DFT results

We ran r2SCAN with hybrid band edges on amorphous La0.9Ti0.1O0.94N0.4/4H-SiC (remark: a learned potential made the glass) and found that its valence-band offset ΔE_v (barrier for holes) is 0.268 eV. When amorphous hafnium titanate/4H-SiC is calculated with r2SCAN with hybrid band edges (remark: a learned potential made the glass), the valence-band offset ΔE_v (barrier for holes) is 1.997 eV.